Crystal & Symmetry & Case & Method & Net spin on all the Hf atoms [electrons] & Net spin on all the O atoms [electrons] & Net spin on all the S atoms [electrons] \\
\hline
monoclinic hafnium dioxide & #14 & S at the O position next to a vacant O site, S = 1/2 center of charge +1 and roughly C1 symmetry, on one O site coordinated by 3 Hf at 2.08 Å on average and another by 3 Hf at 2.08 Å on average & PBEsol on HSE06 geometries & 0.62 & 0.31 & 0.08 \\